Task: estimate the r2SCAN result for CaLaPdZn (space group Amm2).
Answer: principal EFG component V$_{zz}$ at the Zn site 3.26 ×10²¹ V/m², asymmetry parameter of the electric field gradient at Zn 0.05, modulus of the zinc nuclear quadrupole coupling e²Qq/h 9.61 MHz and highest Zn NQR frequency 2.88 MHz

Q: What does r2SCAN give for ThMoB$_4$ (space group Cmmm, no. 65)?
A: The principal EFG component V$_{zz}$ at the Th site is -9.95 ×10²¹ V/m², the asymmetry parameter of the electric field gradient at Th is 0.77, the modulus of the thorium nuclear quadrupole coupling e²Qq/h is 748 MHz, the highest Th NQR frequency is 206 MHz, the principal EFG component V$_{zz}$ at the Mo site is 2.36 ×10²¹ V/m² and the asymmetry parameter of the electric field gradient at Mo is 0.11.